Formula	Functional	Remark	Result
a single Zr adatom at a B step (with a triangular microfacet) of Ir(111)	r2SCAN+rVV10	this method missed its lab check on barriers; the program warned about an electronic state	upper-terrace diffusion barrier (hopping) 0.371 eV; downhill hopping barrier across the step, from the upper edge 0.820 eV; ΔEES for the hopping mechanism, ETS(descent) − ETS(terrace) 0.604 eV; interlayer diffusion barrier by the exchange (push-out) mechanism, from the upper step edge 0.733 eV; EES (exchange), descent saddle relative to terrace saddle 0.517 eV
a single Pt adatom at a B step (with a triangular microfacet) of Hf(0001)	GGA-PBEsol	the same calculation in r2SCAN+rVV10 missed its lab check on barriers	upper-terrace diffusion barrier (hopping) 0.325 eV; diffusion barrier for hopping along the lower step edge 0.193 eV; downhill hopping barrier across the step, from the upper edge 1.557 eV; ΔEES for the hopping mechanism, ETS(descent) − ETS(terrace) 1.197 eV; interlayer diffusion barrier by the exchange (push-out) mechanism, from the upper step edge 0.679 eV; EES (exchange), descent saddle relative to terrace saddle 0.319 eV
isolated Ir adatom at the A-type step (square microfacet) of Pd(111)	GGA-PBEsol	the same calculation in r2SCAN+rVV10 missed its lab check on barriers; the adatom is metastable, as it's lower once it enters or rearranges the surface; functionals disagree on its spin	upper-terrace diffusion barrier (hopping) 0.070 eV; diffusion barrier for hopping along the lower step edge 0.855 eV; downhill hopping barrier across the step, from the upper edge 0.878 eV; ΔEES for the hopping mechanism, ETS(descent) − ETS(terrace) 0.679 eV; interlayer diffusion barrier by the exchange (push-out) mechanism, from the upper step edge 0.006 eV; EES (exchange), descent saddle relative to terrace saddle -0.193 eV